Calculated properties

Task: estimate the ωB97M-V//ωB97X-D3(BJ) result for the gas-phase dissociation ReO2F2⁺ → ReOF2 + O⁺ (remark: not checked against measurements).
Answer: dissociation energy at 0 K 9.77 eV

Task: estimate the optB88-vdW//rev-vdW-DF2 result for dissociation of adsorbed cyclo[C(CHCH2)CHCHCHCH] into cyclo[C(CHCH)CHCHCHCH]* and H* on Al/Co-terminated CoAl(110) (remark: not checked against measurements).
Answer: reaction energy (each species adsorbed separately) -0.13 eV